DFT results

HSE06 run on Ca(NH2)2 (P21/c) finished: theoretical band gap = 4.23 eV
r²SCAN run on SnZrSc (P4/nmm) finished: shear modulus = 35 GPa, Young's modulus = 93 GPa
r²SCAN run on Ni₃₁Mo₁₆Sb (Fmm2) finished: shear modulus = 94 GPa, Young's modulus = 251 GPa
r²SCAN+rVV10 run on MgNi2Sb (Fm-3m), (221) surface, no spin (remark: perhaps lowered by a distortion) finished: surface energy = 1.14 J/m²
HSE06+D3 run on SnHgS₃ (P2₁/m) finished: theoretical band gap = 1.34 eV
r²SCAN run on Ag₃La₁₂TlGe₄S₂₈ (P3), (101̄0) face finished: surface energy = 0.61 J/m²
PBEsol run on Tc₃Th₅ (P6₃/mcm), (112̄2) face finished: surface energy = 1.22 J/m²
r²SCAN run on Al₆PdSr (P4/mmm), (111) face finished: surface energy = 1.18 J/m²
r²SCAN+rVV10 run on CuGePTe (R3m) finished: theoretical band gap = 0.00 eV
r²SCAN run on CF-type Al₂CaO₄ finished: density = 3.99 g/cm³, energy above competing phases = 31 meV/atom, cohesive energy = 6.24 eV/atom [experiment: Al2CaO4 (P21/c): density = 2.98 g/cm³ (printed as relative density)]
HSE06 run on MoSc₃O₆ (R3̄) finished: largest atomic moment = 1.68 μB, magnetisation = 0.00 T, lead of parallel spins over the best other order = -4 meV per magnetic atom
an optimally tuned hybrid (PBE-based) run on Ga₂Si₂O₇ (C2/c) finished: tuned share of exact exchange at short range = 34.2 %, spread of the Wannier function that it's tuned on = 0.87 Å²